Computed values

a Ti<sub>2</sub>Co<sub>3</sub>Al<sub>3</sub>(11-20) slab (R3m) (6.9 Å thick film) was studied in DFT (PBEsol), where its net magnetic moment equals 0.5 μB/atom. A freestanding sheet of NbSnPtSe<sub>4</sub>S<sub>2</sub> was studied in SCAN (remark: doubtful), where its density of states within about 0.4 eV of the Fermi level equals 0.357 states/eV per atom.